Calculated properties

Q: What does r2SCAN meta-GGA give for CsLuS2 (R-3m)?
A: The cell volume per atom is 27.9 Å^3/atom.

Task: estimate the DFT (PBE) result for a Sn substitutional on In (SnIn) in Au3AgIn (P3m1) (sublattice concentration 1/6).
Answer: length of lattice vector a 4.602 angstrom, c-axis length 5.737 angstrom, average nearest-neighbor distance at the 11-coordinate dopant site 3.111 angstrom and ΔV_atom/V_atom 0.036 %

Task: estimate the PBE+D3(BJ) result for S (P3121).
Answer: electron band mass 1.30 m0

Q: What does DFT-LDA give for a Sn substitutional on Al (SnAl) (site 2 of 3) in Ga3Al3PSb5 (P3m1) (sublattice concentration 1/9) (remark: doubtful)?
A: The energy of substitution is 0.96 eV.